Calculations on monoclinic Ga3AlN4 (gallium aluminum nitride) (Cm) with HSE06@PBE yield a calculated electronic band gap of 3.99 eV. Measurements on Al0.25Ga0.75N (alloy, amorphous) find an optical gap of 4.1 eV (film, from transmission cutoff near 300 nm, UV-visible transmission).
With DFT (PBEsol), we obtain for orthorhombic Sc2InAl2N5 (scandium indium aluminum nitride) (Imm2) a calculated electronic band gap of 1.31 eV.
Calculations on trigonal calcium iodide (P-3m1) with PBEsol+D3(BJ) yield a calculated electronic band gap of 3.15 eV. Experiment gives it a band gap of 6.0 eV.
With HSE06 hybrid DFT, we obtain for a (001)-oriented surface of cubic PtSnSe (platinum tin selenide) (P213) (12.7 Å slab) a calculated electronic band gap of 0.88 eV.